Computed values

Eu₃Dy₂Si₃ (I4/mcm, no. 140) was studied in r²SCAN, where its ΔHf equals -0.65 eV atom⁻¹.

Within r²SCAN+rVV10, Sn(OH)Br (P2₁/m, no. 11) is found to have a ΔHf of -1.06 eV atom⁻¹.